Computed values

| crystal | symmetry | case | theory | remark | ΔE_f [eV] |
|---|---|---|---|---|---|
| IrRuO4 | I4_1md | neutral H interstitial, 24-atom supercell, referenced to the pure elements | vdW-DF2 | doubtful: it includes the strain energy of another functional's geometry | 0.60 |
| KH2N | P21212 | neutral N interstitial, 32-atom cell, from the pure elements | r2SCAN+D4 | doubtful: it includes the strain energy of another functional's geometry | 1.40 |
| Al4CuRu | I4/mmm | neutral vacancy on the Al sublattice, 24-atom supercell, referenced to the pure elements | PET-OMat-S (machine-learned potential) | - | 1.42 |
| Ba7Sb4O | C2/m | neutral Sb vacancy (8-fold site), 36-atom cell, from the pure elements | r²SCAN | - | 4.03 |
| AlSc4Mg3 | P4/mmm | neutral vacancy on the Mg sublattice (14-fold site), 32-atom supercell, referenced to the pure elements | GGA-PBEsol | - | 1.77 |
| Al2IrRu3Ta2 | P4mm | neutral vacancy on the Ta sublattice (8-fold site), 32-atom supercell, referenced to the pure elements | GGA-PBEsol | - | 3.32 |
| TaW3Se5Te3 | P3m1 | neutral Te vacancy (site 1 of 3), 48-atom cell, from the pure elements | rev-vdW-DF2 | doubtful: it includes the strain energy of another functional's geometry | 2.49 |
| AlMnSi | Pnma | neutral Si antisite on the Mn site, 24-atom supercell, referenced to the pure elements | revTPSS | doubtful: it includes the strain energy of another functional's geometry | 4.35 |